At the HSE06 ΔSCF on r2SCAN geometries level, Ca on Ga's site next to Hf on Ga's site in β-Ga2O3 (space group C2/m) (charge 0, on the Ga site with 6 O at 1.94 to 2.07 Å, atom: Hf with 6 O at 1.96 to 2.16 Å, part of the defect) (remark: such values missed their lab check, which had only other elements; the frozen core may make Hf's shifts 10 to 20% too large) shows a Hf 4f XPS chemical shift vs. Hf on the Ga site (q = +1) of -0.63 eV.
At the r2SCAN ΔSCF on HSE06 geometries level, a Hf atom (bonded to 6 O at 1.97 to 2.19 Å; 2.4 Å from the defect's centre; 1.2 Å into the monoclinic HfO2 from the interface) at an O vacancy (charge +2; 0.8 Å into the monoclinic HfO2 from the interface) in a stack of monoclinic HfO2(001) on amorphous SiO2 (remark: atoms' shifts narrowly missed their lab check; one small model of the interface; the frozen core made Hf's shifts 21% too large in test molecules) shows a Hf 4f BE shift vs. the same atom without the defect of 0.93 eV.
According to r2SCAN ΔSCF on HSE06 geometries, a Hf atom (bonded to 7 O at 1.99 to 2.43 Å; 2.7 Å from the defect's centre; 1.0 Å into the amorphous HfO2 from the interface) at interstitial H (charge +1; 0.7 Å into the amorphous HfO2 from the interface) in a stack of a-HfO₂/a-Al₂O₃ stack (remark: atoms' shifts narrowly missed their lab check; one small model of the interface; includes a wider rearrangement of the stack; the frozen core made Hf's shifts 21% too large in test molecules) has a Hf 4f BE shift (reference: mean peak position inside the amorphous HfO₂, defect absent) of 0.70 eV.
At the PBEsol ΔSCF on HSE06 geometries level, a Hf atom (bonded to 7 O at 2.02 to 2.33 Å; 2.1 Å into the amorphous HfO2 from the SiO2/HfO2 interface nearest the channel's lower face) in a stack of HfO₂/SiO₂/Si(001) stack with La doping in the dielectric (remark: atoms' shifts narrowly missed their lab check; one small model of the interface; a final state kept from drawing electrons into an empty level; the frozen core made Hf's shifts 21% too large in test molecules) shows a Hf 4f core-electron binding energy shift (ΔCEBE), with the a-HfO₂ interior average set to zero of -0.18 eV, an initial-state Hf 4f CLS (vs. a-HfO₂ interior average) of -0.18 eV and a final-state term of ΔEB(Hf 4f) relative to the mean line inside the a-HfO₂ of 0.00 eV.
According to r2SCAN ΔSCF, a Hf atom (bonded to 6 O at 2.06 to 2.19 Å; 2.5 Å from the defect's centre; 3.0 Å into the monoclinic HfO2(010) from the electrode's outer plane) at C on O's site (1.0 Å outside the electrode's outer plane) in a stack of monoclinic HfO₂(010) sandwiched between TiN(001) electrodes with an excess of 7.5 O atoms/nm² (remark: atoms' shifts narrowly missed their lab check; one small model of the interface; includes a wider rearrangement of the stack; atoms move off their sites; the frozen core made Hf's shifts 21% too large in test molecules) has a Hf 4f BE shift vs. the same atom without the defect of 0.05 eV.
At the PBEsol ΔSCF on r2SCAN geometries level, strontium incorporated on the hafnium sublattice (SrHf) in HfZrO₄ (space group Pc) (polar orthorhombic phase, Hf and Zr in alternate (001) planes, charge 0, atom: Hf with 8 O at 1.99 to 2.58 Å, 3.7 Å from the defect) (remark: such values missed their lab check, which had only other elements; the frozen core may make Hf's shifts 10 to 20% too large) shows a Hf 4f core-level binding energy shift from the defect-free crystal of 0.11 eV.